Computed values

HSE06 with r2SCAN's spin-orbit shift gives BiTeI on WSi2N4 a computed band gap of WSi$_{2}$N$_{4}$ of 2.73 eV and a computed band gap of BiTeI of 1.17 eV.
r2SCAN+rVV10 gives a film of platinum(100) on tantalum diboride (10-12) a work of separation W$_{sep}$ of 5.28 J/m², a minimum atom–atom distance between film and substrate of 2.11 angstrom and an interfacial contact potential of 1.67 eV.
r2SCAN+rVV10 gives SnSb2Te4 on HfNBr an interlayer binding energy of 13.8 meV Å⁻², an interfacial distance of 3.60 angstrom and a dipole-induced potential step at the interface of 0.106 eV.
r2SCAN+rVV10 with HSE06 band edges predicts that the lead zirconate (100)/magnesium aluminate (110) interface, coincidence cell 2 has a VBO (PbZrO$_{3}$ relative to MgAl$_{2}$O$_{4}$) of 2.25 eV and a CBO (PbZrO$_{3}$ relative to MgAl$_{2}$O$_{4}$) of -1.49 eV.
r2SCAN+rVV10 gives a film of dimolybdenum boride (001) on Co$_{2}$FeAl(100) a work of separation W$_{sep}$ of 5.95 J/m², a minimum atom–atom distance between film and substrate of 2.40 angstrom and an interfacial contact potential of 0.622 eV.
r2SCAN+rVV10 with HSE06 band edges gives the ErAuSn(100)/lead sulfide (100) interface (remark: 4f levels left out) a VBO (ErAuSn relative to PbS) of 1.02 eV and a CBO (ErAuSn relative to PbS) of 0.601 eV.
r2SCAN+rVV10 gives a film of lithium niobate (11-20) on MgAs$_{4}$(103) a work of separation W$_{sep}$ of 0.743 J/m², a minimum atom–atom distance between film and substrate of 1.84 angstrom and an interfacial dipole shift of -1.02 eV.
r2SCAN+rVV10 gives rhodium(111) on a magnesium oxide (001) (rock salt type) substrate (remark: this method failed a lab check: a work of adhesion's change between two substrates) a work of separation W$_{sep}$ of 1.00 J/m², an effective work of adhesion min(W$_{sep}$, 2γ_metal) of 1.00 J/m² and an equilibrium wetting angle θ$_{eq}$ of 129 degrees.
r2SCAN+rVV10 gives a film of HfIr$_{3}$(100) on titanium diboride (10-12) a work of separation W$_{sep}$ of 5.40 J/m², a minimum atom–atom distance between film and substrate of 2.11 angstrom and an interfacial contact potential of 1.69 eV.
r2SCAN+rVV10 with HSE06 band edges gives trigonal lanthanum oxide (0001) covered by CoGa(110), coincidence cell 3 (remark: this method failed a lab check: a barrier's change between two metals on one substrate) an n-type Schottky barrier height of 2.56 eV and a p-type Schottky barrier height of 2.72 eV.
r2SCAN+rVV10 gives a film of vanadium aluminum carbide (0001) on tungsten carbide (10-11), coincidence cell 2 a work of separation W$_{sep}$ of 5.22 J/m², a minimum atom–atom distance between film and substrate of 2.24 angstrom and an interfacial contact potential of 0.657 eV.
r2SCAN+rVV10 with HSE06 band edges predicts that the calcium zirconate (010)/gallium phosphide (110) interface has a VBO (CaZrO$_{3}$ relative to GaP) of -3.13 eV and a CBO (CaZrO$_{3}$ relative to GaP) of 0.286 eV.
r2SCAN+rVV10 with HSE06 band edges predicts that the cuprous oxide (110)/gallium antimonide (110) interface has a VBO (Cu$_{2}$O relative to GaSb) of -0.924 eV and a CBO (Cu$_{2}$O relative to GaSb) of 0.414 eV.
r2SCAN+rVV10 gives a film of V$_{2}$GaC(0001) on titanium(0001) a work of separation W$_{sep}$ of 5.11 J/m², a minimum atom–atom distance between film and substrate of 2.73 angstrom and an interfacial contact potential of 0.163 eV.
r2SCAN+rVV10 with HSE06 band edges predicts that the Hf$_{2}$N$_{2}$S(0001)/magnesium iodide (0001) interface has a VBO (Hf$_{2}$N$_{2}$S relative to MgI$_{2}$) of 0.823 eV and a CBO (Hf$_{2}$N$_{2}$S relative to MgI$_{2}$) of -1.57 eV.
r2SCAN with HSE06 band edges predicts that the dinickel silicide/indium phosphide (100) interface (remark: this method failed a lab check: a barrier's change between two contacts on one III–V crystal; this method failed a lab check: a barrier's change between two nitrides or other such compounds on Si or Ge) has an n-type Schottky barrier height of 0.441 eV and a p-type Schottky barrier height of 0.895 eV.